Relaxed structures from a DFT study of the etch step *Al + *OH + HCl(g) + H2O(g) → *Al-Cl + H2O(g) + H2O(g) (HCl turning OH into H2O, with H2O as the proton's relay) on AlN(10-10), with one OH on each top Al and one H on each top N

They can include metastable forms, forms that only their symmetry keeps from distorting, and reference structures, such as a clean host or a free molecule. Many lattices were held, and may come from another functional. Learned potentials proposed many of the starting structures, and made any amorphous part.

A slab (48 Al, 1 Cl, 27 H, 48 N and 13 O atoms), relaxed in r2SCAN+rVV10 with the first 66 atoms held:
137
Lattice="10.556 0 0 -4.6852 8.7729 0 0 0 27.5" pbc="T T F"
H 3.759 1.331 6
H 6.495 2.793 6.001
H -1.322 4.256 6
H 1.415 5.717 6.001
H 4.154 7.18 6
H -3.665 8.642 6.001
O 1.744 0.235 6.521
O 4.482 1.697 6.521
O 7.219 3.159 6.521
O -0.599 4.622 6.521
O 2.139 6.083 6.521
O 4.877 7.546 6.521
H 8.129 1.276 7.295
H 0.311 2.738 7.295
H 3.049 4.2 7.295
H 5.787 5.662 7.295
H -2.032 7.125 7.295
H 0.706 8.587 7.295
Al 1.382 0.71 8.15
N 8.305 0.917 8.241
Al 4.12 2.172 8.15
N 0.487 2.38 8.241
Al 6.857 3.634 8.15
N 3.225 3.842 8.241
Al -0.961 5.096 8.15
N 5.963 5.304 8.241
Al 1.777 6.558 8.15
N -1.856 6.766 8.241
Al 4.515 8.021 8.15
N 0.882 8.228 8.241
Al 6.636 0.75 9.088
N 3.014 0.944 9.072
Al -1.182 2.212 9.088
N 5.751 2.406 9.072
Al 1.556 3.675 9.088
N 8.489 3.868 9.072
Al 4.293 5.137 9.088
N 0.671 5.33 9.072
Al -3.525 6.599 9.088
N 3.409 6.792 9.072
Al -0.787 8.061 9.088
N -4.409 8.254 9.072
Al 0 -0.001 10.861
N 6.924 0.212 10.868
Al 2.738 1.462 10.861
N -0.894 1.675 10.868
Al 5.475 2.924 10.861
N 1.844 3.137 10.868
Al -2.343 4.386 10.861
N 4.582 4.599 10.868
Al 0.395 5.848 10.861
N -3.237 6.061 10.868
Al 3.133 7.31 10.861
N -0.499 7.523 10.868
Al 5.278 0.001 11.768
N 1.645 0.212 11.762
Al 8.015 1.463 11.768
N 4.383 1.675 11.762
Al 0.197 2.925 11.768
N 7.121 3.137 11.762
Al 2.935 4.387 11.768
N -0.697 4.599 11.762
Al 5.673 5.849 11.768
N 2.041 6.061 11.762
Al -2.145 7.311 11.768
N 4.778 7.523 11.762
Al 1.765 6.582 13.548
Al 1.366 0.732 13.553
N 8.297 0.944 13.557
Al 4.105 2.194 13.55
N 0.47 2.404 13.56
Al 6.845 3.656 13.551
N 3.213 3.867 13.551
Al -0.975 5.116 13.55
N 5.955 5.333 13.56
N -1.871 6.79 13.558
Al 4.504 8.042 13.553
N 0.87 8.254 13.551
Al 6.648 0.732 14.446
N 5.754 2.404 14.443
Al 1.568 3.655 14.449
Al 4.302 5.12 14.448
N 0.673 5.329 14.443
N 3.409 6.793 14.449
Al -0.776 8.044 14.444
N 3.013 0.942 14.451
Al 9.383 2.189 14.471
N -2.066 3.867 14.456
Al -3.513 6.582 14.466
N -4.407 8.255 14.459
Al 10.54 0.017 16.246
N 6.919 0.216 16.224
Al 2.722 1.484 16.232
Al 5.464 2.943 16.22
N 1.848 3.139 16.228
Al -2.35 4.4 16.235
N 4.583 4.593 16.221
Al 0.392 5.869 16.217
Al 3.124 7.337 16.233
N -0.497 7.525 16.227
N 9.653 1.672 16.27
N -3.223 6.063 16.272
N 1.659 0.187 17.093
N 4.399 1.649 17.067
N 7.126 3.123 17.076
N -0.678 4.579 17.064
N 2.057 6.033 17.069
Al -2.126 7.313 17.138
N 4.789 7.49 17.063
Al 0.609 8.762 17.13
Al 8.008 1.436 17.191
Al 0.221 2.905 17.166
Al 2.952 4.361 17.153
Al 5.669 5.817 17.155
H 1.434 0.514 18.047
H 4.2 1.998 18.015
H 6.945 3.421 18.042
H -0.814 4.87 18.036
H 1.873 6.36 18.025
H 4.696 7.776 18.055
O 7.924 0.912 18.821
O 0.462 2.424 18.79
O 3.164 3.791 18.776
O 5.84 5.295 18.808
O -1.582 6.93 18.809
O 0.713 8.15 18.764
H -0.705 7.365 19.041
H 1.205 2.773 19.295
H 3.888 4.192 19.273
H 1.417 8.536 19.308
H 8.666 0.757 19.423
H 5.651 6.05 19.407
H -2.124 6.611 19.739
Cl 5.594 8.039 20.187
H 7.372 5.421 20.62
O -2.737 6.254 20.829
H -3.491 6.925 20.836

A slab (48 Al, 1 Cl, 27 H, 48 N and 13 O atoms), relaxed in r2SCAN+rVV10 with the first 66 atoms held:
137
Lattice="10.556 0 0 -4.6852 8.7729 0 0 0 27.5" pbc="T T F"
H 3.759 1.331 6
H 6.495 2.793 6.001
H -1.322 4.256 6
H 1.415 5.717 6.001
H 4.154 7.18 6
H -3.665 8.642 6.001
O 1.744 0.235 6.521
O 4.482 1.697 6.521
O 7.219 3.159 6.521
O -0.599 4.622 6.521
O 2.139 6.083 6.521
O 4.877 7.546 6.521
H 8.129 1.276 7.295
H 0.311 2.738 7.295
H 3.049 4.2 7.295
H 5.787 5.662 7.295
H -2.032 7.125 7.295
H 0.706 8.587 7.295
Al 1.382 0.71 8.15
N 8.305 0.917 8.241
Al 4.12 2.172 8.15
N 0.487 2.38 8.241
Al 6.857 3.634 8.15
N 3.225 3.842 8.241
Al -0.961 5.096 8.15
N 5.963 5.304 8.241
Al 1.777 6.558 8.15
N -1.856 6.766 8.241
Al 4.515 8.021 8.15
N 0.882 8.228 8.241
Al 6.636 0.75 9.088
N 3.014 0.944 9.072
Al -1.182 2.212 9.088
N 5.751 2.406 9.072
Al 1.556 3.675 9.088
N 8.489 3.868 9.072
Al 4.293 5.137 9.088
N 0.671 5.33 9.072
Al -3.525 6.599 9.088
N 3.409 6.792 9.072
Al -0.787 8.061 9.088
N -4.409 8.254 9.072
Al 0 -0.001 10.861
N 6.924 0.212 10.868
Al 2.738 1.462 10.861
N -0.894 1.675 10.868
Al 5.475 2.924 10.861
N 1.844 3.137 10.868
Al -2.343 4.386 10.861
N 4.582 4.599 10.868
Al 0.395 5.848 10.861
N -3.237 6.061 10.868
Al 3.133 7.31 10.861
N -0.499 7.523 10.868
Al 5.278 0.001 11.768
N 1.645 0.212 11.762
Al 8.015 1.463 11.768
N 4.383 1.675 11.762
Al 0.197 2.925 11.768
N 7.121 3.137 11.762
Al 2.935 4.387 11.768
N -0.697 4.599 11.762
Al 5.673 5.849 11.768
N 2.041 6.061 11.762
Al -2.145 7.311 11.768
N 4.778 7.523 11.762
Al 4.107 2.195 13.55
N 3.214 3.868 13.549
Al 1.766 6.581 13.549
N 0.872 8.253 13.549
Al 1.365 0.73 13.554
N 8.298 0.945 13.559
N 0.469 2.403 13.56
Al 6.846 3.655 13.552
Al -0.977 5.116 13.552
N 5.955 5.331 13.559
N -1.874 6.789 13.56
Al 4.504 8.042 13.554
Al 6.648 0.731 14.448
N 3.015 0.941 14.446
N 5.754 2.403 14.446
Al 1.569 3.656 14.443
Al 4.304 5.118 14.449
N 0.673 5.329 14.443
N 3.411 6.792 14.448
Al -0.774 8.043 14.438
Al 9.383 2.191 14.474
N -2.066 3.869 14.458
Al 7.038 6.578 14.47
N -4.409 8.255 14.463
N 6.922 0.205 16.224
Al 2.729 1.489 16.225
Al 5.467 2.95 16.226
N 1.851 3.141 16.219
Al 8.201 4.398 16.242
N 4.581 4.599 16.222
Al 0.392 5.864 16.221
Al 3.13 7.33 16.232
N -0.492 7.522 16.219
Al 10.54 0.018 16.25
N 9.657 1.675 16.279
N -3.235 6.061 16.28
N 1.665 0.195 17.075
N 4.403 1.647 17.066
N 7.128 3.115 17.075
Al 2.953 4.362 17.148
N -0.682 4.583 17.067
N 2.059 6.032 17.069
Al -2.124 7.317 17.105
N 4.789 7.498 17.088
Al 0.609 8.758 17.131
Al 7.995 1.436 17.181
Al 0.229 2.916 17.152
Al 5.658 5.817 17.19
H 4.204 1.994 18.014
H 6.971 3.445 18.038
H -0.868 4.819 18.049
H 1.872 6.357 18.024
H 1.459 0.46 18.051
H 4.639 7.827 18.054
O 7.982 0.792 18.785
O 0.559 2.525 18.81
O 3.141 3.771 18.769
O 5.734 5.153 18.785
O -1.635 6.966 18.815
O 0.689 8.13 18.763
H -0.76 7.392 19.068
H 1.411 2.828 19.164
H 3.899 4.155 19.237
H 1.391 8.497 19.318
H 8.293 1.371 19.494
H 5.998 5.78 19.483
H -2.429 7.256 19.483
H -0.799 3.088 19.696
O -1.735 3.391 19.796
Cl -3.93 7.813 20.146
H -1.796 3.849 20.64

A slab (48 Al, 1 Cl, 27 H, 48 N and 13 O atoms), relaxed in r2SCAN+rVV10 with the first 66 atoms held:
137
Lattice="10.556 0 0 -4.6852 8.7729 0 0 0 27.5" pbc="T T F"
H 3.759 1.331 6
H 6.495 2.793 6.001
H -1.322 4.256 6
H 1.415 5.717 6.001
H 4.154 7.18 6
H -3.665 8.642 6.001
O 1.744 0.235 6.521
O 4.482 1.697 6.521
O 7.219 3.159 6.521
O -0.599 4.622 6.521
O 2.139 6.083 6.521
O 4.877 7.546 6.521
H 8.129 1.276 7.295
H 0.311 2.738 7.295
H 3.049 4.2 7.295
H 5.787 5.662 7.295
H -2.032 7.125 7.295
H 0.706 8.587 7.295
Al 1.382 0.71 8.15
N 8.305 0.917 8.241
Al 4.12 2.172 8.15
N 0.487 2.38 8.241
Al 6.857 3.634 8.15
N 3.225 3.842 8.241
Al -0.961 5.096 8.15
N 5.963 5.304 8.241
Al 1.777 6.558 8.15
N -1.856 6.766 8.241
Al 4.515 8.021 8.15
N 0.882 8.228 8.241
Al 6.636 0.75 9.088
N 3.014 0.944 9.072
Al -1.182 2.212 9.088
N 5.751 2.406 9.072
Al 1.556 3.675 9.088
N 8.489 3.868 9.072
Al 4.293 5.137 9.088
N 0.671 5.33 9.072
Al -3.525 6.599 9.088
N 3.409 6.792 9.072
Al -0.787 8.061 9.088
N -4.409 8.254 9.072
Al 0 -0.001 10.861
N 6.924 0.212 10.868
Al 2.738 1.462 10.861
N -0.894 1.675 10.868
Al 5.475 2.924 10.861
N 1.844 3.137 10.868
Al -2.343 4.386 10.861
N 4.582 4.599 10.868
Al 0.395 5.848 10.861
N -3.237 6.061 10.868
Al 3.133 7.31 10.861
N -0.499 7.523 10.868
Al 5.278 0.001 11.768
N 1.645 0.212 11.762
Al 8.015 1.463 11.768
N 4.383 1.675 11.762
Al 0.197 2.925 11.768
N 7.121 3.137 11.762
Al 2.935 4.387 11.768
N -0.697 4.599 11.762
Al 5.673 5.849 11.768
N 2.041 6.061 11.762
Al -2.145 7.311 11.768
N 4.778 7.523 11.762
Al 4.108 2.192 13.549
N 3.214 3.866 13.548
Al 4.5 8.043 13.55
Al 1.369 0.73 13.551
N 8.296 0.946 13.556
N 0.472 2.405 13.556
Al 6.845 3.656 13.552
Al -0.977 5.119 13.553
N 5.953 5.33 13.554
Al 1.764 6.581 13.552
N -1.87 6.792 13.564
N 0.868 8.252 13.559
N 3.02 0.935 14.442
N 5.754 2.404 14.445
Al 1.566 3.661 14.441
Al 4.304 5.117 14.447
N 3.412 6.792 14.446
Al 6.647 0.731 14.452
Al -1.173 2.196 14.463
N -2.067 3.871 14.46
N 0.668 5.335 14.451
Al 7.037 6.578 14.46
Al -0.773 8.036 14.468
N 6.145 8.254 14.452
Al 10.534 0.026 16.228
N 6.927 0.21 16.227
Al 2.736 1.491 16.211
Al 5.466 2.942 16.225
N 1.851 3.138 16.21
Al 8.201 4.406 16.245
N 4.583 4.596 16.222
Al 0.394 5.858 16.242
Al 3.123 7.329 16.229
N -0.897 1.682 16.26
N 7.309 6.062 16.259
N -0.506 7.513 16.28
N 1.651 0.214 17.051
N 4.401 1.64 17.062
Al 0.232 2.909 17.145
N 7.13 3.115 17.078
Al 2.952 4.353 17.14
N -0.683 4.569 17.078
N 2.073 6.023 17.059
Al -2.167 7.32 17.142
N 4.792 7.505 17.085
Al 8.01 1.441 17.165
Al 5.658 5.818 17.171
Al 0.618 8.753 17.181
H 1.475 0.551 18.006
H 4.194 2 18.004
H 6.931 3.445 18.032
H 1.874 6.293 18.029
H 4.597 7.847 18.036
H -0.767 4.862 18.061
O 3.145 3.697 18.737
O 8.14 0.869 18.796
O 0.609 2.465 18.792
O 5.71 5.174 18.781
O 0.944 8.265 18.813
H 1.435 2.882 19.106
H 1.749 8.682 19.166
H 3.794 4.135 19.301
Cl -2.158 6.918 19.262
H 6.315 5.56 19.422
H 8.408 1.52 19.468
H 0.596 6.632 19.66
H -0.604 2.898 19.837
O 0.697 5.662 19.756
O -1.479 3.172 20.227
H -0.106 5.367 20.2
H -1.393 3.069 21.179

A slab (48 Al, 1 Cl, 27 H, 48 N and 13 O atoms), relaxed in r2SCAN+rVV10 with the first 66 atoms held:
137
Lattice="10.556 0 0 -4.6852 8.7729 0 0 0 27.5" pbc="T T F"
H 3.759 1.331 6
H 6.495 2.793 6.001
H -1.322 4.256 6
H 1.415 5.717 6.001
H 4.154 7.18 6
H -3.665 8.642 6.001
O 1.744 0.235 6.521
O 4.482 1.697 6.521
O 7.219 3.159 6.521
O -0.599 4.622 6.521
O 2.139 6.083 6.521
O 4.877 7.546 6.521
H 8.129 1.276 7.295
H 0.311 2.738 7.295
H 3.049 4.2 7.295
H 5.787 5.662 7.295
H -2.032 7.125 7.295
H 0.706 8.587 7.295
Al 1.382 0.71 8.15
N 8.305 0.917 8.241
Al 4.12 2.172 8.15
N 0.487 2.38 8.241
Al 6.857 3.634 8.15
N 3.225 3.842 8.241
Al -0.961 5.096 8.15
N 5.963 5.304 8.241
Al 1.777 6.558 8.15
N -1.856 6.766 8.241
Al 4.515 8.021 8.15
N 0.882 8.228 8.241
Al 6.636 0.75 9.088
N 3.014 0.944 9.072
Al -1.182 2.212 9.088
N 5.751 2.406 9.072
Al 1.556 3.675 9.088
N 8.489 3.868 9.072
Al 4.293 5.137 9.088
N 0.671 5.33 9.072
Al -3.525 6.599 9.088
N 3.409 6.792 9.072
Al -0.787 8.061 9.088
N -4.409 8.254 9.072
Al 0 -0.001 10.861
N 6.924 0.212 10.868
Al 2.738 1.462 10.861
N -0.894 1.675 10.868
Al 5.475 2.924 10.861
N 1.844 3.137 10.868
Al -2.343 4.386 10.861
N 4.582 4.599 10.868
Al 0.395 5.848 10.861
N -3.237 6.061 10.868
Al 3.133 7.31 10.861
N -0.499 7.523 10.868
Al 5.278 0.001 11.768
N 1.645 0.212 11.762
Al 8.015 1.463 11.768
N 4.383 1.675 11.762
Al 0.197 2.925 11.768
N 7.121 3.137 11.762
Al 2.935 4.387 11.768
N -0.697 4.599 11.762
Al 5.673 5.849 11.768
N 2.041 6.061 11.762
Al -2.145 7.311 11.768
N 4.778 7.523 11.762
Al 1.368 0.73 13.548
Al 4.108 2.192 13.548
N 8.295 0.944 13.554
N 0.473 2.405 13.552
Al 6.844 3.657 13.55
N 3.212 3.867 13.552
Al -0.975 5.121 13.553
N 5.95 5.33 13.557
Al 1.765 6.581 13.554
N -1.867 6.794 13.565
Al 4.498 8.04 13.551
N 0.87 8.253 13.561
N 3.018 0.933 14.44
N 5.756 2.404 14.442
Al 1.563 3.661 14.443
N 6.146 8.252 14.448
Al 6.651 0.731 14.456
Al -1.173 2.196 14.45
N -2.066 3.871 14.455
Al 4.3 5.119 14.453
N 0.667 5.336 14.453
Al 7.04 6.578 14.457
N 3.408 6.793 14.455
Al -0.769 8.037 14.47
Al 10.536 0.023 16.221
N 6.933 0.217 16.238
Al 2.729 1.489 16.207
N -0.896 1.68 16.237
Al 5.464 2.943 16.218
N 1.839 3.13 16.211
Al -2.353 4.406 16.238
N 4.58 4.594 16.23
Al 0.402 5.863 16.245
Al 3.117 7.325 16.247
N 7.317 6.063 16.255
N -0.492 7.522 16.285
N 4.39 1.656 17.045
N 1.653 0.203 17.053
Al 0.218 2.902 17.136
N 7.131 3.113 17.076
Al 2.942 4.347 17.145
N -0.682 4.572 17.082
N 2.07 6.018 17.073
Al -2.154 7.315 17.143
N 4.797 7.5 17.078
Al 5.305 0.008 17.186
Al 8.028 1.447 17.157
Al 5.663 5.818 17.166
H 1.473 0.537 18.008
H 4.195 2.002 17.995
H 6.91 3.456 18.02
H 4.594 7.84 18.026
H -0.795 4.87 18.059
H 1.841 6.188 18.074
O 3.049 3.643 18.731
O 8.26 0.904 18.79
O 0.475 2.393 18.789
O 5.768 5.188 18.775
O 0.938 8.468 18.852
H 1.329 2.732 19.123
H 6.455 0.047 19.204
Cl -2.036 6.874 19.249
H 8.988 1.242 19.32
H 3.491 4.134 19.43
H 6.305 5.657 19.421
H 0.837 6.86 19.744
O 1.165 5.943 19.784
H -0.424 3.335 20.03
H 0.474 5.401 20.207
H -1.646 4.126 20.591
O -0.693 4.029 20.668

A slab (48 Al, 1 Cl, 27 H, 48 N and 13 O atoms), relaxed in r2SCAN+rVV10 with the first 66 atoms held:
137
Lattice="10.556 0 0 -4.6852 8.7729 0 0 0 27.5" pbc="T T F"
H 3.759 1.331 6
H 6.495 2.793 6.001
H -1.322 4.256 6
H 1.415 5.717 6.001
H 4.154 7.18 6
H -3.665 8.642 6.001
O 1.744 0.235 6.521
O 4.482 1.697 6.521
O 7.219 3.159 6.521
O -0.599 4.622 6.521
O 2.139 6.083 6.521
O 4.877 7.546 6.521
H 8.129 1.276 7.295
H 0.311 2.738 7.295
H 3.049 4.2 7.295
H 5.787 5.662 7.295
H -2.032 7.125 7.295
H 0.706 8.587 7.295
Al 1.382 0.71 8.15
N 8.305 0.917 8.241
Al 4.12 2.172 8.15
N 0.487 2.38 8.241
Al 6.857 3.634 8.15
N 3.225 3.842 8.241
Al -0.961 5.096 8.15
N 5.963 5.304 8.241
Al 1.777 6.558 8.15
N -1.856 6.766 8.241
Al 4.515 8.021 8.15
N 0.882 8.228 8.241
Al 6.636 0.75 9.088
N 3.014 0.944 9.072
Al -1.182 2.212 9.088
N 5.751 2.406 9.072
Al 1.556 3.675 9.088
N 8.489 3.868 9.072
Al 4.293 5.137 9.088
N 0.671 5.33 9.072
Al -3.525 6.599 9.088
N 3.409 6.792 9.072
Al -0.787 8.061 9.088
N -4.409 8.254 9.072
Al 0 -0.001 10.861
N 6.924 0.212 10.868
Al 2.738 1.462 10.861
N -0.894 1.675 10.868
Al 5.475 2.924 10.861
N 1.844 3.137 10.868
Al -2.343 4.386 10.861
N 4.582 4.599 10.868
Al 0.395 5.848 10.861
N -3.237 6.061 10.868
Al 3.133 7.31 10.861
N -0.499 7.523 10.868
Al 5.278 0.001 11.768
N 1.645 0.212 11.762
Al 8.015 1.463 11.768
N 4.383 1.675 11.762
Al 0.197 2.925 11.768
N 7.121 3.137 11.762
Al 2.935 4.387 11.768
N -0.697 4.599 11.762
Al 5.673 5.849 11.768
N 2.041 6.061 11.762
Al -2.145 7.311 11.768
N 4.778 7.523 11.762
Al -0.975 5.118 13.55
Al 1.766 6.582 13.549
Al 1.366 0.73 13.553
N 8.296 0.944 13.556
Al 4.105 2.194 13.55
N 0.471 2.403 13.556
Al 6.844 3.656 13.55
N 3.213 3.868 13.552
N 5.954 5.333 13.561
N -1.872 6.791 13.56
Al 4.504 8.042 13.554
N 0.872 8.255 13.552
N 3.012 0.943 14.449
N 5.752 2.403 14.445
Al 1.567 3.654 14.449
N 0.674 5.329 14.44
N 3.411 6.793 14.45
Al -0.775 8.046 14.445
Al 6.649 0.731 14.451
Al -1.171 2.191 14.463
N -2.067 3.869 14.452
Al 4.302 5.119 14.451
Al -3.514 6.58 14.472
N -4.408 8.253 14.463
Al -0.009 0.017 16.248
N 6.928 0.212 16.233
Al 2.724 1.481 16.231
Al 5.462 2.947 16.221
N 1.842 3.133 16.229
Al 8.201 4.405 16.23
N 4.577 4.598 16.229
Al 0.389 5.872 16.214
Al 3.128 7.33 16.232
N -0.49 7.53 16.223
N 9.66 1.672 16.255
N -3.236 6.064 16.281
N 1.666 0.184 17.092
N 4.4 1.649 17.067
N 7.133 3.111 17.067
N -0.683 4.583 17.052
N 2.055 6.032 17.068
N 4.794 7.493 17.091
Al 0.609 8.757 17.141
Al 8.019 1.44 17.167
Al 0.21 2.914 17.156
Al 2.942 4.357 17.155
Al 5.664 5.813 17.183
Al -2.111 7.299 17.158
H 4.198 1.996 18.015
H 6.918 3.449 18.014
H -0.842 4.906 18.013
H 1.86 6.366 18.019
H 4.605 7.83 18.045
H 1.467 0.503 18.051
O 8.104 0.851 18.792
O 0.395 2.446 18.802
O 3.125 3.78 18.78
O 5.741 5.134 18.768
O -1.659 6.838 18.795
O 0.775 8.178 18.777
H -0.834 7.28 19.083
H 3.883 4.162 19.245
H 1.167 2.765 19.285
H 1.493 8.568 19.293
H 8.81 1.137 19.382
H 6.24 5.423 19.543
H -2.406 6.308 20.041
Cl -4.337 8.622 20.497
O -3.068 6.032 20.76
H -3.812 7.418 20.794
H -2.581 5.77 21.547

A slab (48 Al, 1 Cl, 27 H, 48 N and 13 O atoms), relaxed in r2SCAN+rVV10 with the first 66 atoms held:
137
Lattice="10.556 0 0 -4.6852 8.7729 0 0 0 27.5" pbc="T T F"
H 3.759 1.331 6
H 6.495 2.793 6.001
H -1.322 4.256 6
H 1.415 5.717 6.001
H 4.154 7.18 6
H -3.665 8.642 6.001
O 1.744 0.235 6.521
O 4.482 1.697 6.521
O 7.219 3.159 6.521
O -0.599 4.622 6.521
O 2.139 6.083 6.521
O 4.877 7.546 6.521
H 8.129 1.276 7.295
H 0.311 2.738 7.295
H 3.049 4.2 7.295
H 5.787 5.662 7.295
H -2.032 7.125 7.295
H 0.706 8.587 7.295
Al 1.382 0.71 8.15
N 8.305 0.917 8.241
Al 4.12 2.172 8.15
N 0.487 2.38 8.241
Al 6.857 3.634 8.15
N 3.225 3.842 8.241
Al -0.961 5.096 8.15
N 5.963 5.304 8.241
Al 1.777 6.558 8.15
N -1.856 6.766 8.241
Al 4.515 8.021 8.15
N 0.882 8.228 8.241
Al 6.636 0.75 9.088
N 3.014 0.944 9.072
Al -1.182 2.212 9.088
N 5.751 2.406 9.072
Al 1.556 3.675 9.088
N 8.489 3.868 9.072
Al 4.293 5.137 9.088
N 0.671 5.33 9.072
Al -3.525 6.599 9.088
N 3.409 6.792 9.072
Al -0.787 8.061 9.088
N -4.409 8.254 9.072
Al 0 -0.001 10.861
N 6.924 0.212 10.868
Al 2.738 1.462 10.861
N -0.894 1.675 10.868
Al 5.475 2.924 10.861
N 1.844 3.137 10.868
Al -2.343 4.386 10.861
N 4.582 4.599 10.868
Al 0.395 5.848 10.861
N -3.237 6.061 10.868
Al 3.133 7.31 10.861
N -0.499 7.523 10.868
Al 5.278 0.001 11.768
N 1.645 0.212 11.762
Al 8.015 1.463 11.768
N 4.383 1.675 11.762
Al 0.197 2.925 11.768
N 7.121 3.137 11.762
Al 2.935 4.387 11.768
N -0.697 4.599 11.762
Al 5.673 5.849 11.768
N 2.041 6.061 11.762
Al -2.145 7.311 11.768
N 4.778 7.523 11.762
Al -0.975 5.118 13.55
Al 1.766 6.582 13.549
Al 1.366 0.73 13.553
N 8.296 0.944 13.556
Al 4.105 2.194 13.55
N 0.472 2.403 13.556
Al 6.844 3.656 13.55
N 3.213 3.868 13.552
N 5.954 5.333 13.561
N -1.872 6.791 13.56
Al 4.504 8.042 13.554
N 0.872 8.254 13.552
N 3.012 0.943 14.449
N 5.753 2.403 14.444
Al 1.567 3.654 14.449
N 0.674 5.329 14.44
Al -0.775 8.046 14.445
Al 6.649 0.731 14.451
Al 9.384 2.191 14.462
N -2.067 3.868 14.451
Al 4.303 5.119 14.452
Al -3.514 6.579 14.472
N 3.411 6.793 14.45
N -4.408 8.253 14.463
Al -0.009 0.017 16.248
N 6.928 0.211 16.233
Al 2.725 1.481 16.231
Al 5.463 2.947 16.221
N 1.842 3.133 16.23
Al 8.201 4.404 16.23
N 4.577 4.599 16.229
Al 0.389 5.872 16.213
Al 3.128 7.329 16.233
N -0.49 7.53 16.223
N 9.66 1.672 16.254
N -3.235 6.064 16.281
N 1.666 0.184 17.091
N 4.4 1.649 17.067
N 7.133 3.111 17.066
N -0.682 4.582 17.052
N 2.055 6.032 17.068
N 4.794 7.492 17.092
Al 0.609 8.758 17.141
Al 8.018 1.44 17.166
Al 0.209 2.913 17.156
Al 2.942 4.357 17.155
Al 5.666 5.813 17.183
Al -2.111 7.299 17.157
H 1.465 0.505 18.05
H 4.199 1.997 18.014
H 6.918 3.451 18.012
H -0.843 4.905 18.012
H 1.859 6.365 18.019
H 4.607 7.83 18.046
O 8.102 0.85 18.791
O 0.389 2.44 18.801
O 3.126 3.778 18.779
O 5.747 5.13 18.768
O -1.656 6.838 18.794
O 0.774 8.18 18.778
H -0.83 7.281 19.08
H 3.883 4.16 19.246
H 1.156 2.758 19.291
H 1.495 8.568 19.291
H 8.807 1.14 19.38
H 6.245 5.419 19.543
H -2.395 6.311 20.04
Cl -4.368 8.589 20.483
O -3.052 6.033 20.765
H -3.816 7.393 20.777
H -2.561 5.82 21.563

A slab (48 Al, 1 Cl, 27 H, 48 N and 13 O atoms), relaxed in r2SCAN+rVV10 with the first 66 atoms held:
137
Lattice="10.556 0 0 -4.6852 8.7729 0 0 0 27.5" pbc="T T F"
H 3.759 1.331 6
H 6.495 2.793 6.001
H -1.322 4.256 6
H 1.415 5.717 6.001
H 4.154 7.18 6
H -3.665 8.642 6.001
O 1.744 0.235 6.521
O 4.482 1.697 6.521
O 7.219 3.159 6.521
O -0.599 4.622 6.521
O 2.139 6.083 6.521
O 4.877 7.546 6.521
H 8.129 1.276 7.295
H 0.311 2.738 7.295
H 3.049 4.2 7.295
H 5.787 5.662 7.295
H -2.032 7.125 7.295
H 0.706 8.587 7.295
Al 1.382 0.71 8.15
N 8.305 0.917 8.241
Al 4.12 2.172 8.15
N 0.487 2.38 8.241
Al 6.857 3.634 8.15
N 3.225 3.842 8.241
Al -0.961 5.096 8.15
N 5.963 5.304 8.241
Al 1.777 6.558 8.15
N -1.856 6.766 8.241
Al 4.515 8.021 8.15
N 0.882 8.228 8.241
Al 6.636 0.75 9.088
N 3.014 0.944 9.072
Al -1.182 2.212 9.088
N 5.751 2.406 9.072
Al 1.556 3.675 9.088
N 8.489 3.868 9.072
Al 4.293 5.137 9.088
N 0.671 5.33 9.072
Al -3.525 6.599 9.088
N 3.409 6.792 9.072
Al -0.787 8.061 9.088
N -4.409 8.254 9.072
Al 0 -0.001 10.861
N 6.924 0.212 10.868
Al 2.738 1.462 10.861
N -0.894 1.675 10.868
Al 5.475 2.924 10.861
N 1.844 3.137 10.868
Al -2.343 4.386 10.861
N 4.582 4.599 10.868
Al 0.395 5.848 10.861
N -3.237 6.061 10.868
Al 3.133 7.31 10.861
N -0.499 7.523 10.868
Al 5.278 0.001 11.768
N 1.645 0.212 11.762
Al 8.015 1.463 11.768
N 4.383 1.675 11.762
Al 0.197 2.925 11.768
N 7.121 3.137 11.762
Al 2.935 4.387 11.768
N -0.697 4.599 11.762
Al 5.673 5.849 11.768
N 2.041 6.061 11.762
Al -2.145 7.311 11.768
N 4.778 7.523 11.762
Al 6.844 3.656 13.549
Al 1.369 0.732 13.551
N 8.293 0.943 13.555
Al 4.106 2.192 13.552
N 0.476 2.406 13.555
N 3.214 3.868 13.556
Al -0.973 5.119 13.55
N 5.95 5.33 13.557
Al 1.764 6.581 13.551
N -1.866 6.792 13.556
Al 4.501 8.042 13.552
N 0.869 8.254 13.557
N 5.753 2.406 14.449
N -2.066 3.866 14.446
N 0.673 5.331 14.45
Al 6.647 0.731 14.455
N 3.014 0.941 14.451
Al -1.17 2.192 14.455
Al 1.567 3.657 14.453
Al 4.304 5.117 14.457
Al -3.513 6.582 14.45
N 3.41 6.79 14.451
Al -0.775 8.041 14.46
N -4.408 8.255 14.45
Al -0.008 0.023 16.232
N 6.925 0.214 16.238
Al 2.726 1.48 16.231
N -0.892 1.677 16.242
Al 5.467 2.939 16.228
N 1.848 3.138 16.234
Al -2.35 4.406 16.221
Al 0.388 5.87 16.232
N -3.236 6.06 16.234
Al 3.12 7.332 16.231
N -0.501 7.523 16.25
N 4.586 4.598 16.251
N 1.662 0.185 17.084
N 4.401 1.644 17.069
N 7.137 3.116 17.072
N -0.684 4.577 17.063
Al 5.687 5.838 17.14
N 2.059 6.03 17.079
N 4.793 7.501 17.069
Al 8.029 1.44 17.165
Al 0.21 2.91 17.156
Al 2.943 4.36 17.161
Al -2.138 7.286 17.163
Al 0.609 8.748 17.168
H 1.446 0.521 18.033
H 4.193 1.979 18.018
H 6.961 3.432 18.032
H -0.879 4.91 18.016
H 1.881 6.385 18.029
H 4.587 7.836 18.02
O 8.168 0.885 18.792
O 0.415 2.381 18.781
O 3.143 3.75 18.781
O 5.913 5.361 18.819
O -2.014 6.645 18.775
O 0.823 8.194 18.795
H 6.73 5.73 19.202
H 1.14 2.736 19.306
H 3.9 4.036 19.297
H 1.587 8.555 19.265
H 8.905 1.151 19.356
H -1.436 7.073 19.414
H 4.662 6.013 19.701
O 3.93 6.591 20.058
H 4.927 7.707 20.613
H 3.474 6.092 20.745
Cl 5.933 8.561 20.863
